{"formula": "CsLi2F3", "sg": "#139", "xc": "r²SCAN+SOC", "calculated band gap Eg [eV]": 8.05}